We ran r²SCAN-D4//ωB97X-D3(BJ) on the gas-phase dissociative electron attachment e⁻ + SiMe3(CH2tBu) → SiMe2(CH2tBu) + CH3⁻ (remark: not checked against measurements) and found that its thermochemical threshold energy at 0 K is 3.68 eV.
We ran PBE0-D3(BJ)//ωB97X-D3(BJ) on the gas-phase dissociative ionization e⁻ + InHEt → InEt⁺ + H + 2 e⁻ (remark: not checked against measurements) and found that its thermochemical threshold energy at 0 K is 8.26 eV.